Calculated properties

SiGe (F-43m) with N on 0.926% of the Si sites (2.2×10²⁰ cm⁻³) (ordered alloy, periodic array of neutral dopants, at the undoped r2SCAN lattice, no spin-orbit coupling) was studied in TASK on r²SCAN geometries (remark: not checked against measurements), where its E<sub>V</sub>(doped) − E<sub>V</sub>(undoped) with the host cores aligned equals -0.018 eV, its remaining spectral weight at the top of the valence band equals 98 %, its proportion of the VBM wavefunction residing on N equals 0.6 %, its spin splitting at the top of the valence band (E<sub>minority</sub> − E<sub>majority</sub>) equals 0.005 eV, its host-core-aligned shift of the conduction band minimum (CBM) with doping equals 0.012 eV and its Bloch spectral weight of the CB edge equals 94 %. Substitutional Hf on the Si site next to a Si-on-N antisite defect in beta-trisilicon tetranitride (charge +3, Cs symmetry, local vibrational mode: the 3rd highest of 3 found about its light atoms, mostly of atoms other than the defect's Si, in a phonon gap) was studied in r2SCAN (remark: further local modes may be missing; may lie within the host's longitudinal optical band), where its normalized kinetic energy distribution (KED) weight in the mode for a neighboring N atom 1.87 Å away from the defect's Si equals 0.56, its normalized kinetic energy distribution (KED) weight in the mode for a neighboring N atom 1.75 Å away from the defect's Si equals 0.07, its E<sub>kin</sub>(atom)/E<sub>kin</sub>(mode) for one Si at 2.48 Å from the defect Si equals 0.04, its normalized kinetic energy distribution (KED) weight in the mode for a neighboring N atom 1.66 Å away from the defect's Si equals 0.04 and its proportion of the vibrational mode's kinetic energy localised on the silicon of the defect equals 0.02. Within r²SCAN+rVV10//rev-vdW-DF2, the elementary step TiBr<sub>3</sub>* → TiBr<sub>2</sub>* + Br* on the Al-terminated (110) surface of γ-TiAl (remark: the same calculation in rev-vdW-DF2 missed its lab check; the energy of spin polarization is rev-vdW-DF2's; the slab's lower magnetic state isn't used) is found to have an activation energy (E<sub>a</sub>) relative to the adsorbed reactant state of 0.40 eV. An O atom (bonded to 2 In and 1 Ga at 1.92 to 2.12 Å) in amorphous phase of In-Ga-Zn-O with 2:2:1 cation stoichiometry (pristine, quenched model 4) was studied in r²SCAN with semicore states (remark: such values missed their lab check; a learned potential made the glass), where its nuclear quadrupole coupling constant C_Q of ¹⁷O equals 3.51 MHz. Within vdW-DF2, Al(NMe2)3 adsorbed on bare Rh(111) (non-dissociative adsorption, θ = 1.01 nm⁻²) (remark: the same calculation in r2SCAN+rVV10 missed its lab check; counts from the monomer, though the vapour can be largely dimers) is found to have an E<sub>ads</sub> (negative for stable adsorption) of -1.98 eV. Within r²SCAN+rVV10//rev-vdW-DF2, the elementary step Ta(CH<sub>3</sub>)Br<sub>4</sub>(ads) + H(ads) → TaBr<sub>4</sub>(ads) + CH<sub>4</sub>(ads) on the Al-terminated (110) surface of Al<sub>3</sub>Ta (remark: this method puts whole depositions too far uphill) is found to have a reaction energy for separately adsorbed reactants and products of -1.32 eV. gaseous Mo(CO)(NH3) (name: ammine(carbonyl)molybdenum) was studied in binary-encounter-Bethe (BEB) theory on Hartree-Fock orbitals with an ωB97M-V threshold (remark: not checked against measurements; Hartree-Fock's electronic state may differ from DFT's), where its peak electron-impact total ionization cross section (TICS) equals 12.5 Å² and its electron impact energy at maximum σ<sub>ion</sub> equals 72 eV. Within LAK on r²SCAN geometries, an O atom (bonded to 3 In and 1 Zn; 3.91 Å from the defect) at interstitial H (charge -1; as H on metal; nearest metals Ga at 1.6 Å, In at 2.6 Å, Zn at 2.7 Å, In at 3.4 Å and Ga at 3.6 Å) in reduced-density amorphous InGaZnO<sub>4</sub> (ρ = 4.75 g cm⁻³) (remark: such values missed their lab check; a learned potential made the glass; usually not the lowest form at this charge) is found to have a nuclear quadrupole coupling constant C_Q of ¹⁷O of 1.45 MHz. Within LC-ωPBE, a Ga dangling bond (backed by three N) near the interface of SiO2 on the polar faces of GaN (0.7 Å into the GaN from interface 1, the Ga face, (0001), of GaN against SiO2, total charge 0, reaction: Ga• + H2O → Ga-OH + H) (remark: one path at one site in one model; the dangling bond's spin starts on another atom; the released atom ends up bonded, not free; not checked against measurements) is found to have an IS energy referenced to the separated reactants, neutral dangling bond and gas-phase H<sub>2</sub>O of -1.41 eV. A C atom (in CHF2; bonded to H and 2 F, and to Si of the surface) of reacted CF2 (turned into CHF2 (with H from the slab, on Si)) on H-terminated 4H-SiC(0001) (one H per surface Si) (at a coverage of 1.02/nm²) was studied in r²SCAN ΔSCF on r²SCAN+rVV10 geometries (remark: not checked against measurements; other products may be lower), where its C 1s chemical shift referenced to the carbon atom bonded to 2 F in the free CF<sub>2</sub> molecule equals -4.76 eV, its initial-state term of ΔE<sub>B</sub>(C 1s) relative to C attached to 2 F in CF<sub>2</sub> gas equals -1.41 eV and its C 1s final-state shift (screening part only) vs. C bonded to 2 F in CF<sub>2</sub>(g) equals -3.35 eV. Within HSE06 on r²SCAN+rVV10 geometries, zinc blende Al0.67Sc0.33N with Gd on 16.7% of the cation sites (stress-free, one quasi-random Al24Sc16Gd8N48 cell) (remark: this method missed its lab check; 4f levels left out) is found to have a computed band gap E<sub>g</sub> (counting any defect levels) of 3.47 eV. O-deficient site (V_O) with added N close to the a-HfO<sub>2</sub>/a-In<sub>3</sub>GaZn<sub>2</sub>O<sub>8</sub> interface (depth in a-In<sub>3</sub>GaZn<sub>2</sub>O<sub>8</sub> = 0.5 Å, relative to interface 2) was studied in r2SCAN (remark: one site in one model; one charge is only metastable; the glass itself may hold the carrier; the same calculation in HSE06 missed its lab check), where its +1/0 CTL referenced to the VBM of amorphous In<sub>3</sub>GaZn<sub>2</sub>O<sub>8</sub> equals 1.24 eV. Within LAK on r²SCAN geometries, a Zn atom (bonded to 4 O at 1.89 to 2.22 Å) in amorphous oxide of In and Zn in the atomic ratio 1:3 (pristine, quenched model 4) (remark: such values missed their lab check; a learned potential made the glass) is found to have a ⁶⁷Zn quadrupolar coupling constant C_Q of 35.8 MHz. Within PBEsol, beta′-ZnAg (Pm-3m, #221) (remark: not checked against measurements) is found to have a ρ₀λ product (constant mean free path approximation) of 8.02 ×10⁻¹⁶ Ω m². Within HSE06, Pd migration by the interstitial mechanism in diamond-cubic Ge (Fd-3m) (path: the lowest for long-range travel, charge 0) (remark: the same calculation in r2SCAN missed its lab check) is found to have an activation volume for migration (positive when the barrier increases with pressure) of -2.7 Å³, a biaxial strain sensitivity of the activation energy for migration, (001) plane, tension positive, signed minimum over orientations of 16 meV/%, a biaxial strain sensitivity of the activation energy for migration, (001) plane, tension positive, signed maximum over orientations of 16 meV/%, a min. dE_m/dε over orientations (uniaxial stress ∥ [110], tensile ε > 0) of 2 meV/% and a highest change in migration barrier per unit tensile strain over all orientations, uniaxial stress along [110] of 14 meV/%. Within HSE06 (partly with r²SCAN force constants) + T-matrix and Boltzmann transport, substitutional P on the Hf site in baddeleyite-type hafnium(IV) oxide (off-centre P configuration, q = -1, n<sub>def</sub> = 1 × 10^20 cm^-3, phonon–electron scattering omitted, directional avg.) (remark: the same calculation in r2SCAN missed its lab check on dopants that give free carriers; the defect's scattering is probably a little low; the host's anharmonic force constants fit less well than usual) is found to have a lattice thermal conductivity κ<sub>L</sub> at 200 K of 16.2 W/(m K), a lattice thermal conductivity κ<sub>L</sub> at 400 K of 8.39 W/(m K) and a lattice thermal conductivity κ<sub>L</sub> at 600 K of 5.86 W/(m K). Within r²SCAN+rVV10 on rescaled r²SCAN geometries, O trapped at a vacancy of Ti in Ti5Si3 (P63/mcm) (the lowest of the inequivalent Ti sites, O next to 5 Ti) (remark: not checked against measurements; includes the vacancy's move to another kind of site; a site further from the vacancy may bind it more) is found to have an E<sub>b</sub> of interstitial O to the vacancy (no ZPE, E<sub>b</sub> > 0 for attraction) of -0.66 eV and a vacancy trap binding energy for the oxygen interstitial (attraction positive, r2SCAN ZPVE included) of -0.66 eV. one Ru atom on free-standing monolayer h-BN with a 21.8° tilt boundary of pentagons and heptagons, with N-N bonds was studied in HSE06+rVV10 on r²SCAN+rVV10 geometries (remark: not checked against measurements; the highest hop lies on one face, not in the crossing), where its top-to-bottom penetration barrier (E<sub>b</sub>) from the as-landed adsorbed state equals 1.35 eV and its out-of-plane diffusion barrier across the sheet from the bottom side, from the landing site equals 2.06 eV. A Xe atom (bonded to W of the surface) of reacted XeF2 (split into Xe (on W) and 2 × F (on W)) on adsorbate-free W (110) facet (at a coverage of 0.88/nm²) was studied in RPBE ΔSCF on r²SCAN+rVV10 geometries (remark: not checked against measurements; other products may be lower), where its work-function-corrected Xe 3d5/2 binding energy shift vs. Xe with 2 bonded F neighbours in XeF<sub>2</sub> vapour (Φ of the adsorbate-free surface added) equals -4.53 eV. Within r²SCAN+SOC, MnP-type IrSi (Pnma) (r2SCAN structure, axes b < a < c) (remark: the lattice has imaginary phonons at 295 K in one or more functionals) is found to have an a-axis ρ₀λ figure of merit in the constant-mean-free-path approximation of 66.5 ×10⁻¹⁶ Ω m², a (ρ₀λ)_b, constant mean free path of 8.34 ×10⁻¹⁶ Ω m², a (ρ₀λ)_c, constant mean free path of 26.4 ×10⁻¹⁶ Ω m² and a ρλ product (constant mean free path, from the direction-averaged conductivity) of 17.3 ×10⁻¹⁶ Ω m². gaseous GeOBr (name: bromooxogermanium) was studied in ωB97X-D3(BJ), where its R_Ge–O equals 1.650 Å, its R_Ge–Br equals 2.316 Å and its angle Br-Ge-O equals 120 °. Within r²SCAN+rVV10, a single Al atom on unsupported pristine single-layer graphene at 6% equibiaxial tensile strain (adsorbed state, 72-atom supercell of the sheet) is found to have an adatom-side work function of 4.02 eV. Within r2SCAN, an O atom (bonded to 4 In; 2.73 Å from the defect) at an O vacancy (charge 0; the missing O was bonded to 3 In and 1 Zn; nearest metals Zn at 1.8 Å, In at 1.9 Å, In at 2.1 Å, In at 2.2 Å and In at 3.6 Å) in amorphous phase of In-Ga-Zn-O with 2:1:1 cation stoichiometry (remark: not checked against measurements; a learned potential made the glass; includes a lasting rearrangement of the glass; with the core hole its sign may differ) is found to have an initial-state contribution to the O 1s binding energy shift from the average over O atoms in the defect-free film of 0.01 eV and an initial-state oxygen 1s core-electron binding energy minus that of the same atom without the defect of 0.14 eV. Within ωB97M-V//ωB97X-D3(BJ), the gas-phase dissociation BH2(PH3)⁺ → BH2 + PH3⁺ (remark: not checked against measurements) is found to have a 0 K dissociation energy of 4.70 eV.